First-principles data

At the binary-encounter-Bethe (BEB) theory on G0W0 levels//ωB97X-D3(BJ) level, gaseous FeCpEt(CO)2 (name: dicarbonyl(cyclopentadienyl)(ethyl)iron) (remark: not checked against measurements) shows a Maxwellian-averaged ionization rate coefficient at an electron temperature of 2 eV of 8.9e-16 m³/s, a Maxwellian-averaged ionization rate coefficient at an electron temperature of 3 eV of 6e-15 m³/s, a Maxwellian-averaged ionization rate coefficient at an electron temperature of 5 eV of 3.6e-14 m³/s and a Maxwellian-averaged ionization rate coefficient at an electron temperature of 10 eV of 1.8e-13 m³/s.

At the binary-encounter-Bethe (BEB) theory on G0W0 levels//ωB97X-D3(BJ) level, gaseous CF3O (name: trifluoromethoxy radical) (remark: not checked against measurements) shows a Maxwellian-averaged ionization rate coefficient at an electron temperature of 2 eV of 1e-17 m³/s, a Maxwellian-averaged ionization rate coefficient at an electron temperature of 3 eV of 1.9e-16 m³/s, a Maxwellian-averaged ionization rate coefficient at an electron temperature of 5 eV of 2.5e-15 m³/s and a Maxwellian-averaged ionization rate coefficient at an electron temperature of 10 eV of 2.3e-14 m³/s.

At the binary-encounter-Bethe (BEB) theory on G0W0 levels//ωB97X-D3(BJ) level, gaseous SnH2Me2 (name: dihydridodimethyltin) (remark: not checked against measurements) shows a Maxwellian-averaged ionization rate coefficient at an electron temperature of 2 eV of 2.9e-16 m³/s, a Maxwellian-averaged ionization rate coefficient at an electron temperature of 3 eV of 2.5e-15 m³/s, a Maxwellian-averaged ionization rate coefficient at an electron temperature of 5 eV of 1.7e-14 m³/s and a Maxwellian-averaged ionization rate coefficient at an electron temperature of 10 eV of 8.7e-14 m³/s.

According to binary-encounter-Bethe (BEB) theory on G0W0 levels//ωB97X-D3(BJ), gaseous GeF (name: fluorogermylidyne radical) (remark: not checked against measurements) has a Maxwellian-averaged ionization rate coefficient at an electron temperature of 2 eV of 4.5e-16 m³/s, a Maxwellian-averaged ionization rate coefficient at an electron temperature of 3 eV of 2.3e-15 m³/s, a Maxwellian-averaged ionization rate coefficient at an electron temperature of 5 eV of 1e-14 m³/s and a Maxwellian-averaged ionization rate coefficient at an electron temperature of 10 eV of 4e-14 m³/s.

At the binary-encounter-Bethe (BEB) theory on G0W0 levels//ωB97X-D3(BJ) level, gaseous SiF(OH)3 (name: fluorotrihydroxysilane) (remark: not checked against measurements) shows a Maxwellian-averaged ionization rate coefficient at an electron temperature of 2 eV of 5.2e-17 m³/s, a Maxwellian-averaged ionization rate coefficient at an electron temperature of 3 eV of 7e-16 m³/s, a Maxwellian-averaged ionization rate coefficient at an electron temperature of 5 eV of 6.7e-15 m³/s and a Maxwellian-averaged ionization rate coefficient at an electron temperature of 10 eV of 4.6e-14 m³/s.

At the binary-encounter-Bethe (BEB) theory on G0W0 levels//ωB97X-D3(BJ) level, gaseous CuCl(N2) (name: chloro(dinitrogen)copper) (remark: not checked against measurements) shows a Maxwellian-averaged ionization rate coefficient at an electron temperature of 2 eV of 2.4e-16 m³/s, a Maxwellian-averaged ionization rate coefficient at an electron temperature of 3 eV of 1.9e-15 m³/s, a Maxwellian-averaged ionization rate coefficient at an electron temperature of 5 eV of 1.1e-14 m³/s and a Maxwellian-averaged ionization rate coefficient at an electron temperature of 10 eV of 5.9e-14 m³/s.

At the binary-encounter-Bethe (BEB) theory on G0W0 levels//ωB97X-D3(BJ) level, gaseous BCl(OH) (name: chloro(hydroxo)boron) (remark: not checked against measurements) shows a Maxwellian-averaged ionization rate coefficient at an electron temperature of 2 eV of 1.8e-16 m³/s, a Maxwellian-averaged ionization rate coefficient at an electron temperature of 3 eV of 1.4e-15 m³/s, a Maxwellian-averaged ionization rate coefficient at an electron temperature of 5 eV of 9.1e-15 m³/s and a Maxwellian-averaged ionization rate coefficient at an electron temperature of 10 eV of 4.8e-14 m³/s.

According to binary-encounter-Bethe (BEB) theory on G0W0 levels//ωB97X-D3(BJ), gaseous CrO2(OH) (name: hydroxodioxochromium) (remark: not checked against measurements) has a Maxwellian-averaged ionization rate coefficient at an electron temperature of 2 eV of 8.4e-17 m³/s, a Maxwellian-averaged ionization rate coefficient at an electron temperature of 3 eV of 9.3e-16 m³/s, a Maxwellian-averaged ionization rate coefficient at an electron temperature of 5 eV of 7.6e-15 m³/s and a Maxwellian-averaged ionization rate coefficient at an electron temperature of 10 eV of 4.6e-14 m³/s.

According to binary-encounter-Bethe (BEB) theory on G0W0 levels//ωB97X-D3(BJ), gaseous LaCl2(NHtBu) (name: (tert-butylamido)dichlorolanthanum) (remark: not checked against measurements) has a Maxwellian-averaged ionization rate coefficient at an electron temperature of 2 eV of 7.8e-16 m³/s, a Maxwellian-averaged ionization rate coefficient at an electron temperature of 3 eV of 6.3e-15 m³/s, a Maxwellian-averaged ionization rate coefficient at an electron temperature of 5 eV of 4e-14 m³/s and a Maxwellian-averaged ionization rate coefficient at an electron temperature of 10 eV of 2e-13 m³/s.

At the binary-encounter-Bethe (BEB) theory on G0W0 levels//ωB97X-D3(BJ) level, gaseous MoF6 (name: molybdenum hexafluoride) (remark: not checked against measurements) shows a Maxwellian-averaged ionization rate coefficient at an electron temperature of 2 eV of 1.8e-17 m³/s, a Maxwellian-averaged ionization rate coefficient at an electron temperature of 3 eV of 3.7e-16 m³/s, a Maxwellian-averaged ionization rate coefficient at an electron temperature of 5 eV of 4.8e-15 m³/s and a Maxwellian-averaged ionization rate coefficient at an electron temperature of 10 eV of 4.1e-14 m³/s.

At the binary-encounter-Bethe (BEB) theory on G0W0 levels//ωB97X-D3(BJ) level, gaseous In(AsH3) (name: (arsine)indium) (remark: not checked against measurements) shows a Maxwellian-averaged ionization rate coefficient at an electron temperature of 2 eV of 3.4e-15 m³/s, a Maxwellian-averaged ionization rate coefficient at an electron temperature of 3 eV of 1.2e-14 m³/s, a Maxwellian-averaged ionization rate coefficient at an electron temperature of 5 eV of 3.9e-14 m³/s and a Maxwellian-averaged ionization rate coefficient at an electron temperature of 10 eV of 1.2e-13 m³/s.

According to binary-encounter-Bethe (BEB) theory on G0W0 levels//ωB97X-D3(BJ), gaseous AlOCl2 (name: dichlorooxoaluminium) (remark: not checked against measurements) has a Maxwellian-averaged ionization rate coefficient at an electron temperature of 2 eV of 1.1e-16 m³/s, a Maxwellian-averaged ionization rate coefficient at an electron temperature of 3 eV of 1.3e-15 m³/s, a Maxwellian-averaged ionization rate coefficient at an electron temperature of 5 eV of 1.1e-14 m³/s and a Maxwellian-averaged ionization rate coefficient at an electron temperature of 10 eV of 6.5e-14 m³/s.